Within r²SCAN+rVV10, the reaction O-H* + SiMeCl3 → O-SiMeCl2* + HCl (first ligand exchange) on (0001) surface of α-Al₂O₃, hydroxylated with 15.3 bridging OH per nm² (cell area 1.37 nm²) is found to have a ΔZPE‡ relative to the adsorbed pre-reaction complex of -0.02 eV, a zero-point energy correction to the transition-state energy relative to the separated reactants of 0.00 eV, a zero-point energy correction to the adsorption energy before reaction of 0.02 eV and a zero-point contribution to the reaction energy, with reactants and products each at infinite separation of -0.11 eV.

Within r²SCAN+rVV10, the reaction H* + H* → H2(g) (recombinative desorption) at neighbouring atoms of two dimers in one row (Ge-H and Si-H) on (2×1) phase of H-covered Ge(001) (2.56 nm² supercell) is found to have a zero-point energy difference between transition state and initial state of -0.06 eV and a ΔZPE of reaction (to separated products) of -0.14 eV.

The etch step *MoF5 + *F → MoF6(g) (the Mo is an adatom, and takes F from the terrace) on Mo(110) with its terrace covered by 8.0 F per nm² (1.12 nm² supercell) was studied in r²SCAN+rVV10 (remark: the saddle may be that of another motion), where its ΔZPE‡ equals 0.00 eV.

Within r²SCAN+rVV10, the reaction O-InEt2* + H2O → O-InEt(OH)* + C2H6 (co-reactant's ligand exchange; following O-H* + InEt3 → O-InEt2* + C2H6; the grafted In is bonded to one O and one OH of the surface) on hydroxylated rutile SnO₂(110) (4.7 terminal OH nm⁻², 4.7 bridging OH nm⁻²) (1.29 nm² supercell) (remark: sensitive to the slab's thickness) is found to have a ΔE_ZPE of the intrinsic activation barrier (adsorbed state → TS) of -0.15 eV, a zero-point energy correction to the transition-state energy relative to the separated reactants of -0.04 eV, a zero-point energy correction to the adsorption energy before reaction of 0.11 eV and a ΔE_ZPE of the overall reaction, from separated reactants to separated products of 0.08 eV.

The etch step NF3(g) → 2 F (each on 1 Ti) + NF (on 1 O), with the surface's Ti-O parted (NF3 breaking its N-F bond) on clean (110) facet of rutile-structured TiO₂ (1.15 nm² supercell) was studied in r²SCAN+rVV10 (remark: sensitive to the slab's thickness), where its change in zero-point energy from the adsorbed state to the transition state equals -0.05 eV, its zero-point energy correction to the transition-state energy, relative to the separated reactants equals -0.01 eV, its zero-point correction to the adsorption energy before reaction equals 0.04 eV and its zero-point vibrational energy correction to the reaction energy, separated reactants to product equals 0.01 eV.

The reaction N2H4 → NHNH2* + H* (dissociative adsorption) on bare amorphous InGaZnO4 (1.16 nm² cell) was studied in r²SCAN+rVV10 (remark: one patch of a glass that a learned potential made), where its ΔZPE‡ relative to the adsorbed pre-reaction complex equals -0.16 eV, its zero-point energy correction to the transition-state energy relative to the separated reactants equals -0.05 eV, its zero-point energy correction to the adsorption energy before reaction equals 0.11 eV and its zero-point energy correction to ΔE_rxn (separated reactants → product) equals 0.04 eV.

The reaction Cr(CO)6 → Cr(CO)5* + CO (neutral ligand's displacement) on α-cristobalite SiO2(101) with 4.9 single silanols per nm² (1.63 nm² cell) was studied in r²SCAN+rVV10, where its ΔE_ZPE of the intrinsic activation barrier (adsorbed state → TS) equals -0.07 eV, its zero-point energy correction to the transition-state energy relative to the separated reactants equals -0.05 eV, its zero-point energy correction to the adsorption energy before reaction equals 0.02 eV and its ΔE_ZPE of the overall reaction, from separated reactants to separated products equals -0.06 eV.

Within r²SCAN+rVV10, the etch step (*C)3CF + HF(g) → (*C)2CF2 + *CH (HF breaking the C-C back bond) on diamond(111) fully capped with F (one F per top C, 1.0 ML) (cell area 0.88 nm²) is found to have a vibrational zero-point correction to ΔE‡ with respect to the pre-reaction adsorption complex of -0.01 eV, a ZPE correction to the transition-state energy relative to the separated reactants of 0.02 eV, a ZPE correction to the reactant adsorption energy of 0.03 eV and a change in zero-point energy from the separated reactants to the product of 0.21 eV.

Within r²SCAN+rVV10, the reaction W(CO)6 → W(CO)5* + CO* (dissociative adsorption) on Co(0001) clean surface (0.84 nm² supercell) is found to have a ΔE_ZPE of the intrinsic activation barrier (adsorbed state → TS) of 0.04 eV, a zero-point energy correction to the transition-state energy relative to the separated reactants of -0.02 eV, a zero-point energy correction to the adsorption energy before reaction of -0.07 eV and a zero-point vibrational energy (ZPVE) correction to the reaction energy of the product relative to the separated reactants of -0.09 eV.

Within r²SCAN+rVV10, the reaction C2H4(g) → C2H4* (addition to dangling bonds; one C atom bonds to each site) at two top atoms that face each other across a trough (bare Si and bare Si) on otherwise H-terminated Si(110) (1.25 nm² supercell) (remark: the saddle may be that of another motion) is found to have a ΔE_ZPE of the intrinsic activation barrier (adsorbed state → TS) of -0.01 eV and a zero-point energy correction to the transition-state energy relative to the separated reactants of -0.01 eV.

Within r²SCAN+rVV10, the etch step *AuF + *F → AuF2(g) (the Au is an adatom, and takes F from the terrace) on Au(111) with its terrace covered by 0.9 F per nm² (1.16 nm² supercell) is found to have a ΔZPE‡ of -0.01 eV.

The ligand transfer Cl* + CF3COOH → CF3COO* + HCl, which hands CF3COO to a top Co atom (originally bonded to 5 Cl) on CoCl2(10-14) (1.49 nm² cell) was studied in r²SCAN+rVV10, where its change in zero-point energy from the adsorbed state to the transition state equals -0.12 eV, its zero-point energy correction to the transition-state energy, relative to the separated reactants equals -0.09 eV, its zero-point correction to the adsorption energy before reaction equals 0.03 eV and its zero-point contribution to the reaction energy with reactants and products both at infinite separation equals -0.13 eV.